Crystal; Space group; Case; Theory; Density of states within about 0.2 eV of the Fermi level [states/eV per atom]
sodium iron phosphide (NaFeP); P4/nmm, tetragonal; -; r²SCAN-L; 0.391
gold tin antimonide (AuSnSb₂); I4̄2d, tetragonal; -; PBEsol+D3(BJ); 0.500
strontium hafnium antimonide (SrHfSb₂); R3̄m, rhombohedral; (112̄0) face, 6.3-Å-thick slab; PBEsol; 0.942
intermetallic AgAuPdSn(1 1 0) surface; F4̄3m, cubic; 18.4-Å-thick slab; BEEF-vdW; 0.365